| compound | symmetry | case | theory | remark | ΔE$_{sub}$ [eV] |
|---|---|---|---|---|---|
| La2PdAu3Ge4 | P-4m2 | In substituting for Ge (site 2 of 3), 1 in 16 | HSE06 | doubtful | -0.16 |
| K2 O6 Si2 Zn1 | No. 20 | P atom occupying an O lattice site (site 4 of 4), 1 in 24 | r2SCAN+rVV10 | doubtful: it includes the strain energy of another functional's geometry | 5.95 |
| MgNiSi | P4/nmm | Au substituting for Ni, 1 in 8 | SevenNet-0 (machine-learned potential) | - | 1.09 |
| A15 niobium-three-tin | - | Cu atom occupying a Nb lattice site, 1 in 24 | PBEsol | - | 0.57 |
| Ag1 Cu1 Ga1 In1 Se4 | No. 82 | Tl atom occupying an In lattice site, 1 in 4 | r2SCAN-L | doubtful: it includes the strain energy of another functional's geometry | 1.03 |
| reidite (zirconium(IV) silicate) | No. 88 | Ru atom occupying a Zr lattice site, 1 in 4 | r2SCAN | - | 10.51 |
| Ba2 Bi2 Zn1 | No. 15 | In atom occupying a Zn lattice site, 1 in 6 | PBEsol | - | 0.40 |
| Bi1 In4 Te3 | No. 139 | P atom occupying a Te lattice site (site 1 of 2), 1 in 12 | r2SCAN | - | 0.86 |
| Ti3Se2 | I4/mmm | Cl substituting for Se, 1 in 10 | PET-OMat-S (machine-learned potential) | doubtful: it includes the strain energy of another functional's geometry | 0.10 |
| Se1 Si2 | - | Bi atom occupying a Se lattice site in a sheet, 1 in 16 | r2SCAN+rVV10 | - | 1.45 |
| O7 Sn1 Ti3 | No. 11 | Ag atom occupying a Sn lattice site, 1 in 4 | PBEsol | - | 2.26 |
| Mg2HfPd9 | P4/mmm | Cd substituting for Mg, 1 in 4 | PET-MAD-S 1.6 (machine-learned potential) | - | 0.65 |
| BaSr2Sc2O6 | I4/mmm | Bi substituting for Sr, 1 in 6 | r2SCAN | - | 5.63 |
| Ag1 Al9 Cu1 Pt1 | No. 99 | Pb atom occupying an Al lattice site (site 9 of 9), 1 in 36 | r2SCAN+rVV10 | - | 1.50 |
| Mg2ScNi9 | R-3m | Li substituting for Mg, 1 in 6 | MACE-MPA-0 (machine-learned potential) | - | 0.57 |
| Br1 Te2 Tl5 | No. 140 | S atom occupying a Br lattice site, 1 in 4 | PBEsol | - | 1.30 |
| Ga8 N5 P3 | No. 156 | As atom occupying a N lattice site (site 1 of 5), 1 in 15 | PBEsol | - | 0.52 |
| As1 Ga2 In5 Sb6 | No. 8 | Al atom occupying a Ga lattice site (next to 1 As and 3 Sb), 1 in 6 | LDA | doubtful: it includes the strain energy of another functional's geometry | -0.14 |
| MgLa2MnO6 | R-3 | Li substituting for Mg, 1 in 4 | r2SCAN+rVV10 | - | 3.47 |
| Ag6 Ge1 O8 S1 | No. 141 | Pb atom occupying an Ag lattice site (4-fold site), 1 in 12 | LDA | doubtful: it includes the strain energy of another functional's geometry | -1.48 |
| SrAu2Ag2 | I4/mmm | Cu substituting for Ag, 1 in 10 | PBEsol | - | 0.31 |
| ScRuGa3 | Pm-3m | Cd substituting for Ga (14-fold site), 1 in 18 | r2SCAN+D3(BJ)-ATM | - | 0.24 |
| Pd3 Pt2 Y1 | No. 12 | Zn atom occupying a Pt lattice site (next to 6 Pd and 6 Pt), 1 in 12 | r2SCAN | - | -0.44 |
| Fe2Ge | P-62m | Cr substituting for Fe (12-fold site), 1 in 18 | PBEsol | doubtful: it relaxed to a cell whose proportions differ from the given one's by over 8% | 0.83 |
| Cl3 Cr1 Rb1 | No. 15 | Sb atom occupying a Cr lattice site (site 2 of 2), 1 in 8 | r2SCAN | not the ground state | 2.69 |
| In1 La1 Sr2 Te4 | No. 10 | I atom occupying a Te lattice site (next to 2 In, 1 La and 3 Sr), 1 in 16 | r2SCAN+D3(BJ) | doubtful: it includes the strain energy of another functional's geometry | -0.09 |
| MgHgZnSe3 | P3m1 | Tl substituting for Hg, 1 in 4 | HSE06 | doubtful: it includes the strain energy of another functional's geometry | 0.79 |
| CdGeTeO6 | P312 | N substituting for O, 1 in 18 | SCAN+rVV10 | doubtful: it includes the strain energy of another functional's geometry | 4.43 |
| La1 Li3 Nb4 O12 | No. 204 | Bi atom occupying a Nb lattice site, 1 in 8 | r2SCAN+SOC | doubtful: it includes the strain energy of another functional's geometry | 5.60 |
| Ge1 N2 Sc3 | No. 194 | C atom occupying a N lattice site, 1 in 12 | SCAN+rVV10 | doubtful: it includes the strain energy of another functional's geometry | 2.88 |
| Ca1 In1 Mg1 Sc1 | No. 216 | Zr atom occupying a Sc lattice site, 1 in 8 | HSE06 | - | 0.88 |
| Ge2 P1 Ti3 Zr3 | No. 189 | Nb atom occupying a Ti lattice site, 1 in 9 | PBEsol | - | 0.52 |